## reaction of adsorbed cyclo[CCHCH₂CHCHCHCHCH] with adsorbed O to adsorbed cyclo[CCCH₂CHCHCHCHCH] and OH on Rh(100)
rev-vdW-DF2 results
remark: this method missed its lab check
energy barrier measured from the isolated adsorbed reactants: 1.11 eV

## reaction IrCp(CO)2* + O* → IrCp(CO)* + CO2* on Ir(100)
RPBE//rev-vdW-DF2 results
remark: an adsorbate's ring lies on the surface, and has nearly left its metal; the saddle is only one stage's, and another may be higher; DFT didn't follow the whole path
energy barrier measured from the isolated adsorbed reactants: 2.02 eV

## reaction Ru(dmpd)2* + O* → Ru(CH3C(CH2)CC(CH2)CH3)(dmpd)* + OH* on Ru(10-11), dmpd: 2,4-dimethylpentadienyl
r2SCAN+rVV10//rev-vdW-DF2 results
remark: the same calculation in rev-vdW-DF2 missed its lab check
energy barrier measured from the isolated adsorbed reactants: 0.91 eV

## reaction H2O* + O* → 2 OH* on Si-terminated NbSi2(10-12) precovered with 13.7 O per nm², simulation cell of 1.53 nm² in the surface plane
optB88-vdW//rev-vdW-DF2 results
remark: the same calculation in rev-vdW-DF2 missed its lab check on clean surfaces' barriers; the surface itself rearranges; the layer rearranges into a lower form than its reference; the layer rearranges into a higher form than its reference, and a lower one may exist; the layer has a lower arrangement that the search missed; may include a further rebuilding of the surface; the barrier may be too low, as DFT didn't follow the whole path
energy barrier measured from the isolated adsorbed reactants: 0.05 eV

## reaction Sc(acac)3* + H* → Sc(acac)2* + Hacac* on Sc/Si-terminated ScSi(010) (axes c < a < b), Hacac: acetylacetone (enol), acac: acetylacetonate
r2SCAN+rVV10//rev-vdW-DF2 results
remark: the same calculation in rev-vdW-DF2 missed its lab check
energy barrier measured from the isolated adsorbed reactants: 2.81 eV

## the reaction Al(C2H5)2* + NiCl2* → Al(C2H5)2Cl* + NiCl* on Al-terminated NiAl(100)
RPBE//rev-vdW-DF2 results
energy barrier measured from the isolated adsorbed reactants: 0.73 eV

## the reaction BH3* + F* → BH2* + HF* on Mo(321) precovered with 10.8 F per nm², 1.11 nm² cell
RPBE//rev-vdW-DF2 results
remark: the layer rearranges into a higher form than its reference, and a lower one may exist
energy barrier measured from the isolated adsorbed reactants: 1.15 eV

## surface reaction RuCl(CO)₃(ads) + AlH₃Cl(ads) → RuHCl(CO)₃(ads) + AlH₂Cl(ads) on Al/Ru-terminated RuAl(110)
RPBE//rev-vdW-DF2 results
remark: further bonds break past the saddle
energy barrier measured from the isolated adsorbed reactants: 0.49 eV